DFT (r2SCAN) gives NbP2 (space group Immm) (remark: doubtful) an electron-phonon interaction constant lambda of 0.201 and an electron mean free path at 300 K of 10.58 nm.